Al1 Ru4 Ta2 Ti1 (R-3m, No. 166) was studied in rMS-RPBEl (remark: doubtful: it includes the strain energy of another functional's geometry), where its enthalpy of formation equals -0.68 eV per atom.
PtNi2Cu3 (P3m1) was studied in optPBE-vdW (remark: doubtful: it includes the strain energy of another functional's geometry), where its enthalpy of formation equals 0.04 eV per atom.
O6 Os2 Sr1 (P-31m, No. 162) was studied in DFT-HSE06 (remark: doubtful: it includes the strain energy of another functional's geometry), where its enthalpy of formation equals -1.31 eV per atom.
Ag1 Bi1 F4 (P4/mmm, No. 123) was studied in DFT-HSE06, where its enthalpy of formation equals -2.03 eV per atom.
Within DFT (LDA), Ti5Ge (Cmmm) (remark: doubtful: it includes the strain energy of another functional's geometry) is found to have an enthalpy of formation of -0.28 eV per atom.
Co2 La2 Mg1 (Immm, No. 71) was studied in rMS-RPBEl (remark: doubtful: it includes the strain energy of another functional's geometry), where its enthalpy of formation equals 0.02 eV per atom.
Within WC, Ag1 Al8 Pd6 Pt1 Sr4 (I-42m, No. 121) (remark: doubtful: it includes the strain energy of another functional's geometry) is found to have an enthalpy of formation of -0.73 eV per atom.
Within DFT (LDA), K1 Sc1 Se2 (P-3m1, No. 164) (remark: doubtful: it includes the strain energy of another functional's geometry) is found to have an enthalpy of formation of -1.66 eV per atom.
Ru2PdNiSiGe3 (Cm) was studied in PET-OMat-S (machine-learned potential), where its enthalpy of formation equals -0.34 eV per atom.
As measured, Cl4 Zr1 (P2/c) has a formation enthalpy of -230 kcal/mol (298 K). Within PET-OMat-S+D3(BJ) (machine-learned potential), Cl4 Zr1 (P2/c, No. 13) is found to have an enthalpy of formation of -2.11 eV per atom.
Ti2Ir2SiGe (Pmn21) was studied in BEEF-vdW (remark: doubtful: it includes the strain energy of another functional's geometry), where its enthalpy of formation equals -0.81 eV per atom.
Zn3CdSn4As6Sb2 (P1) was studied in PBEsol+D3 (remark: doubtful: it includes the strain energy of another functional's geometry), where its enthalpy of formation equals -0.03 eV per atom.
As1 In6 P5 (P31m, No. 157) was studied in r2SCAN+D3(BJ) (remark: doubtful: it includes the strain energy of another functional's geometry), where its enthalpy of formation equals -0.35 eV per atom.
Within PET-OMAD-S (machine-learned potential), Pb3Sn2Se2Te3 (C2/m) is found to have an enthalpy of formation of -0.40 eV per atom.
Within TM, O12 Sc6 Te1 (R-3, No. 148) (remark: doubtful: it includes the strain energy of another functional's geometry) is found to have an enthalpy of formation of -3.18 eV per atom.
C2 P1 Sn1 Ti4 (P-6m2, No. 187) was studied in r2SCAN+D3(BJ)-ATM, where its enthalpy of formation equals -1.04 eV per atom.
Ge1 Te2 (I-42d, No. 122) was studied in SCAN (remark: doubtful: it includes the strain energy of another functional's geometry), where its enthalpy of formation equals 0.02 eV per atom.
Within MACE-MPA-0 (machine-learned potential), Cd1 Pb4 S3 Te2 (Immm, No. 71) is found to have an enthalpy of formation of -0.44 eV per atom.
rhombohedral LaGaO3 was studied in DFT-PBEsol, where its enthalpy of formation equals -2.77 eV per atom.
Co1 Cu2 Ni1 (P3m1, No. 156) was studied in DFT-PBEsol, where its enthalpy of formation equals 0.05 eV per atom.
Nb4 Ta5 (Fmmm, No. 69) was studied in DFT-PBEsol, where its enthalpy of formation equals 0.00 eV per atom.
Within MS-PBEl, a sheet of NbBSe (R-3m) (1 layer) (remark: doubtful: it includes the strain energy of another functional's geometry) is found to have an enthalpy of formation of -0.83 eV per atom.
Within r2SCAN+D3(BJ), Hf2ZrTiPt4S16 (C2/m) is found to have an enthalpy of formation of -1.07 eV per atom.
Within PET-OMat-S (machine-learned potential), Fe1 Hf2 Pd1 Sb2 (I-42d, No. 122) is found to have an enthalpy of formation of -0.63 eV per atom.